outward B diffusion at the (100) surface of ferromagnetic Ni (1.8 B/nm², most stable site at 2.15–4.3 Å depth → most stable site at depth ≤ 2.15 Å) was studied in BEEF-vdW on rescaled rev-vdW-DF2 geometries (remark: not checked against measurements; a whole plane shifted sideways, so it may depend on the slab's size; the saddle leads to a state with a displaced host atom), where its ZPE-uncorrected overall barrier equals 0.86 eV.